Calculated properties

the reaction CN* → C* + N* on Si-terminated HfSi(210) (axes b < c < a) by harmonic transition-state theory on r²SCAN+rVV10//rev-vdW-DF2 (remark: the same calculation in rev-vdW-DF2 missed its lab check on barriers; the surface itself rearranges) => log10(kf/s⁻¹) at 200 °C 2.9, log10(kf/s⁻¹) at 300 °C 4.7, log10(kf/s⁻¹) at 400 °C 6.0, log10(k_rev/s⁻¹) at 300 °C, per site at unit coverages 2.9
cleavage of hydrogen from surface-bound CH3CH2CH2CH, with CH3CH2CH2C and H both staying adsorbed, on Ni2Al3(10-11) terminated by aluminum by harmonic transition-state theory on RPBE//rev-vdW-DF2 => log10(kf/s⁻¹) at 200 °C -1.8, log10(kf/s⁻¹) at 300 °C 0.8, log10(kf/s⁻¹) at 400 °C 2.6, log10(k_rev/s⁻¹) at 300 °C, per site at unit coverages -2.7
reaction IrCp(CO)2* → Ir(CO)2* + (Cp)* on Ir(211) precovered with 7.7 O per nm², 1.82 nm² of surface per periodic cell by harmonic transition-state theory on optB88-vdW//rev-vdW-DF2 (remark: the same calculation in rev-vdW-DF2 missed its lab check on clean surfaces' barriers; an adsorbed state may be short-lived; the barrier may be too high, as the path starts above the reactants' lowest state; no saddle was found on the path; may be too fast, as any rise to the separated fragments isn't counted) => log10(kf/s⁻¹) at 200 °C 10.0, log10(kf/s⁻¹) at 300 °C 10.7, log10(kf/s⁻¹) at 400 °C 11.2
dissociation of adsorbed SiH3SiH into adsorbed SiH3 and SiH on the (110) surface of tetragonal MoSi2, Mo/Si-terminated by harmonic transition-state theory on r²SCAN+rVV10//rev-vdW-DF2 (remark: the same calculation in rev-vdW-DF2 missed its lab check on barriers) => log10(kf/s⁻¹) at 200 °C 6.0, log10(kf/s⁻¹) at 300 °C 7.3, log10(kf/s⁻¹) at 400 °C 8.2, log10(k_rev/s⁻¹) at 300 °C, per site at unit coverages 8.3